ordered CdS0.25Se0.25Te0.5 (space group P-42m, no. 111), shear strain of +2.25% between the [001] and [100] directions / DFT-HSE06 (remark: without LO-TO splitting) / top optical phonon 238 cm-1